Simulation summary

InGaZnO4 (R3m) with Si on 11.1% of the Ga sites (1.4×10²¹ cm⁻³), crystal with Ga and Zn in separate layers, periodic array of neutral dopants, at the undoped r2SCAN lattice, no spin-orbit coupling by LAK on r2SCAN geometries (remark: not checked against measurements) => Fermi-surface band velocity as a fraction of the undoped band's, corrected for folding by the dopant superlattice 0.99, spectral weight of the band crossing E_F after unfolding 98 %, fraction of the band's weight on silicon at the Fermi surface 0.9 %, projection of the pristine host band onto the atom the dopant replaces, at the Fermi surface 1.9 %
amorphous InZnO_x (In/Zn = 1/1), Zn atom (bonded to 4 O; 3.04 Å from the defect) at an O vacancy holding two H (charge 0; as two H on metals; the missing O was bonded to 4 In; nearest metals In at 2.1 Å, In at 2.2 Å, In at 2.2 Å, In at 2.3 Å and Zn at 3.5 Å) by HSE06 on r2SCAN geometries (remark: such values missed their lab check; a learned potential made the glass) => ⁶⁷Zn C_Q 24.4 MHz